Calculated properties

Within HSE06 hybrid DFT, an Ir_Zn center in indium gallium zinc oxide (ZnInGaO4) [R3m, rhombohedral] is found to have a zero-phonon line for electron capture in charge state +3 of 1.67 eV, a lattice reorganization energy λ (e⁻ capture, initial q = +3) of 1.21 eV, a mean phonon energy of the q → q − 1 electron-capture transition with q = +3 of 74 meV, a Huang–Rhys factor (lower bound) for electron capture in the +3 charge state of 16.4 and a classical barrier height Eb for radiationless electron capture at defect charge +3 of 0.04 eV.

Within DD-RSH-CAM, an Ir_Si center in disilicon dinitride oxide (Si2ON2) [Cmc21, orthorhombic] is found to have a zero-phonon line energy E_ZPL for capture of a hole by the defect with charge -1 of 4.16 eV, an E_rel (h⁺ capture at q = -1) of 1.07 eV, a mean phonon energy of the q → q + 1 hole-capture transition with q = -1 of 83 meV, a ΔEb (classical, nonradiative hole capture, q = -1) of 2.22 eV, a PL peak position for radiative hole capture by the -1 charge state of 3.08 eV and a PL FWHM (300 K, hole capture, initial charge -1) of 0.73 eV.

P on O's site in wurtzite BeO [P63mc] was studied in r2SCAN with HSE06 band edges (remark: this method missed its lab check on levels), where its zero-phonon line for electron capture in charge state 0 equals 5.04 eV, its lattice reorganization energy λ (e⁻ capture, initial q = 0) equals 1.15 eV, its mean phonon energy of the q → q − 1 electron-capture transition with q = 0 equals 110 meV, its Huang–Rhys factor (lower bound) for electron capture in the 0 charge state equals 10.5, its classical barrier height Eb for radiationless electron capture at defect charge 0 equals 3.29 eV and its emission linewidth at 300 K for electron capture by the 0 charge state equals 0.85 eV.

Interstitial N in 4H-SiC [P63mc] was studied in r2SCAN with HSE06 band edges (remark: a lower state may be missing), where its zero-phonon line for electron capture in charge state +1 equals 2.14 eV, its lattice reorganization energy λ (e⁻ capture, initial q = +1) equals 0.44 eV, its mean phonon energy of the q → q − 1 electron-capture transition with q = +1 equals 114 meV, its Huang–Rhys factor (lower bound) for electron capture in the +1 charge state equals 3.9, its classical barrier height Eb for radiationless electron capture at defect charge +1 equals 1.63 eV and its emission linewidth at 300 K for electron capture by the +1 charge state equals 0.54 eV.

An Y_Hf center in HZO (HfZrO4) [P21, monoclinic] (ordered phase of the alloy) was studied in r2SCAN with HSE06 band edges + a polaron self-interaction correction (remark: a charge may not be stable; this method missed its lab check on levels), where its zero-phonon line for electron capture in charge state 0 equals 4.88 eV, its lattice reorganization energy λ (e⁻ capture, initial q = 0) equals 1.12 eV, its mean phonon energy of the q → q − 1 electron-capture transition with q = 0 equals 52 meV, its Huang–Rhys factor (lower bound) for electron capture in the 0 charge state equals 21.5, its classical barrier height Eb for radiationless electron capture at defect charge 0 equals 3.15 eV and its emission linewidth at 300 K for electron capture by the 0 charge state equals 0.65 eV.

A P_S center in wurtzite cadmium sulphide was studied in DD-RSH-CAM (remark: a charge may not be stable; this method missed its lab check on levels), where its zero-phonon line for electron capture in charge state 0 equals 1.61 eV, its lattice reorganization energy λ (e⁻ capture, initial q = 0) equals 0.49 eV, its mean phonon energy of the q → q − 1 electron-capture transition with q = 0 equals 25 meV, its Huang–Rhys factor (lower bound) for electron capture in the 0 charge state equals 19.3, its classical barrier height Eb for radiationless electron capture at defect charge 0 equals 0.65 eV and its free-to-bound emission peak (radiative electron capture, initial q = 0) equals 1.13 eV.

Within r2SCAN with HSE06 band edges, a N_i center in dysprosia (Dy2O3) [Ia-3, cubic] (remark: a lower state may be missing) is found to have a zero-phonon line energy E_ZPL for capture of a hole by the defect with charge -1 of 2.91 eV, an E_rel (h⁺ capture at q = -1) of 1.19 eV, a mean phonon energy of the q → q + 1 hole-capture transition with q = -1 of 66 meV, a lower-bound estimate of the Huang–Rhys parameter S for hole trapping in charge state -1 of 18.2, a ΔEb (classical, nonradiative hole capture, q = -1) of 0.62 eV and a PL FWHM (300 K, hole capture, initial charge -1) of 0.71 eV.

Within DD-RSH-CAM, vanadium substituting for silicon in alpha-silicon nitride (6c Wyckoff site, 4 N neighbors, mean distance 1.74 Å) (remark: this method missed its lab check on levels) is found to have a zero-phonon line for electron capture in charge state 0 of 4.37 eV, a lattice reorganization energy λ (e⁻ capture, initial q = 0) of 0.83 eV, a mean phonon energy of the q → q − 1 electron-capture transition with q = 0 of 114 meV, a Huang–Rhys factor (lower bound) for electron capture in the 0 charge state of 7.3, a classical barrier height Eb for radiationless electron capture at defect charge 0 of 3.74 eV and a free-to-bound emission peak (radiative electron capture, initial q = 0) of 3.53 eV.

Within HSE06 hybrid DFT, a Ni_Sr center in cubic STO (remark: this method missed its lab check on levels) is found to have a zero-phonon line for electron capture in charge state +1 of 2.28 eV, a lattice reorganization energy λ (e⁻ capture, initial q = +1) of 1.03 eV, a mean phonon energy of the q → q − 1 electron-capture transition with q = +1 of 83 meV, a classical barrier height Eb for radiationless electron capture at defect charge +1 of 0.38 eV, a free-to-bound emission peak (radiative electron capture, initial q = +1) of 1.25 eV and an emission linewidth at 300 K for electron capture by the +1 charge state of 0.72 eV.

An Ag_Al center in corundum (aluminum oxide) was studied in r2SCAN with HSE06 band edges, where its zero-phonon line for electron capture in charge state -1 equals 4.06 eV, its lattice reorganization energy λ (e⁻ capture, initial q = -1) equals 1.37 eV, its mean phonon energy of the q → q − 1 electron-capture transition with q = -1 equals 76 meV, its Huang–Rhys factor (lower bound) for electron capture in the -1 charge state equals 18.0, its classical barrier height Eb for radiationless electron capture at defect charge -1 equals 1.32 eV and its emission linewidth at 300 K for electron capture by the -1 charge state equals 0.80 eV.

A Ce_Si center in silicon-I was studied in r2SCAN with HSE06 band edges (remark: not converged with the cell's size; a charge may not be stable; not checked against measurements), where its zero-phonon line energy E_ZPL for capture of a hole by the defect with charge 0 equals 0.66 eV.

Within r2SCAN with HSE06 band edges, a Br_C center in carbon (C) [Fd-3m, cubic] is found to have a zero-phonon line energy E_ZPL for capture of a hole by the defect with charge 0 of 3.04 eV, an E_rel (h⁺ capture at q = 0) of 0.66 eV, a mean phonon energy of the q → q + 1 hole-capture transition with q = 0 of 72 meV, a lower-bound estimate of the Huang–Rhys parameter S for hole trapping in charge state 0 of 9.2, a ΔEb (classical, nonradiative hole capture, q = 0) of 2.16 eV and a PL FWHM (300 K, hole capture, initial charge 0) of 0.54 eV.